Simulation summary

HSE06 hybrid DFT gives a regular Si-Si bond with added 2 H near the interface of nitrided SiO2 on Si(001) (1.2 Å into the Si from interface 1) (remark: one site in one model) a total spin magnetisation in charge state 0 of 0.00 μ_B.